Computed values

InGaSb2 (space group R3m) was studied in PET-MAD-S 1.6 (machine-learned potential) (remark: without LO-TO splitting), where its highest optical phonon frequency at Γ equals 213 cm⁻¹.
Nb3W4 (space group I4/mmm) was studied in r2SCAN (remark: without LO-TO splitting), where its highest optical phonon frequency at Γ equals 265 cm⁻¹.
Ir2Nb2Ca (space group I4/mmm) was studied in PBEsol (remark: without LO-TO splitting), where its highest optical phonon frequency at Γ equals 257 cm⁻¹.
Within r2SCAN, CuAlCl4 (space group I-4) (remark: without LO-TO splitting) is found to have a highest optical phonon frequency at Γ of 475 cm⁻¹.
Within PBEsol, AgCs2As (space group Cmcm) (biaxially strained by +1.5% in the (001) plane) (remark: without LO-TO splitting) is found to have a highest optical phonon frequency at Γ of 218 cm⁻¹.
Mg2SiGeAs4 (space group I-4) was studied in SG4 (remark: without LO-TO splitting), where its highest optical phonon frequency at Γ equals 388 cm⁻¹.
Zn3Mg2SSe4 (space group R3m) (biaxially strained by -0.8% in the (10-10) plane) was studied in r2SCAN (remark: without LO-TO splitting), where its highest optical phonon frequency at Γ equals 342 cm⁻¹.
Within PBEsol, MgAl2GeO6 (space group R3) (remark: without LO-TO splitting) is found to have a highest optical phonon frequency at Γ of 715 cm⁻¹.
Within PBEsol, Ga2Co2LaB (space group P4/mmm) (under +3.38% shear between [100] and [001]) (remark: without LO-TO splitting) is found to have a highest optical phonon frequency at Γ of 560 cm⁻¹.
Within GAM, Sn3InO (space group Pm-3m) (remark: without LO-TO splitting) is found to have a highest optical phonon frequency at Γ of 112 cm⁻¹.
Within rVV10, ZrHf2S3Se3 (space group P3m1) (at p = 0.5 GPa) (remark: without LO-TO splitting) is found to have a highest optical phonon frequency at Γ of 312 cm⁻¹.
Within HSE06, AlSc2Y2N5 (space group R3m) (-1% [1-100] uniaxial strain) (remark: without LO-TO splitting) is found to have a highest optical phonon frequency at Γ of 691 cm⁻¹.
Within PBEsol, La2IrTe (space group R-3m) (remark: without LO-TO splitting) is found to have a highest optical phonon frequency at Γ of 150 cm⁻¹.
Within PBEsol, Hg2ZnCdSTe3 (space group Amm2) (biaxially strained by -1.6% in the (001) plane) (remark: without LO-TO splitting) is found to have a highest optical phonon frequency at Γ of 236 cm⁻¹.
Al3GaAs2Sb2 (space group P3m1) (under +2.25% shear between [0001] and [11-20]) was studied in PET-OMat-S (machine-learned potential) (remark: without LO-TO splitting), where its highest optical phonon frequency at Γ equals 353 cm⁻¹.
NiPtSe4 (space group P2/m) (lattice parameters set to PtNiS4 values) was studied in r2SCAN+D3(BJ) (remark: without LO-TO splitting), where its highest optical phonon frequency at Γ equals 304 cm⁻¹.